4H-SiC, fluorine–fluorine defect pair (F_i–F_i), 4H polytype, charge -1, spin 1/2, about Cs symmetry, nucleus: C with 4 Si at 1.85 to 1.89 Å, 2.7 Å from the atom with the most spin by HSE06 (remark: this charge is never the stable one) => isotropic HFCC for ¹³C 9.42 MHz, ¹³C anisotropic hyperfine parameter b (A∥ = a + 2b) 1.78 MHz, local spin population from Voronoi analysis 0.014 electrons, s-projected spin magnetization within the atom's PAW sphere 0.001 electrons, local p-channel spin population (PAW-sphere projection) 0.006 electrons
cubic diamond (C), copper on a lattice site (CuC), charge -2, spin 1/2, about Cs symmetry, nucleus: C with 3 C at 1.48 to 1.50 Å and 1 Cu at 1.78 Å, 1.78 Å from the atom with the most spin, mean of 2 alike by PBEsol on HSE06 geometries => isotropic HFCC for ¹³C 4.28 MHz, ¹³C anisotropic hyperfine parameter b (A∥ = a + 2b) 8.38 MHz, local spin population from Voronoi analysis 0.064 electrons